- Ni10SnSiSe4 [Cmmm, orthorhombic]: r2SCAN+rVV10 average distance from Si to its 12 nearest neighbors 2.500 Å
- TiTaNi2Al2Si2 [Pmm2, orthorhombic]: r2SCAN average distance from Si to its 12 nearest neighbors 2.694 Å
- In8GaSi [P1, triclinic]: PBEsol average distance from Si to its 12 nearest neighbors 3.263 Å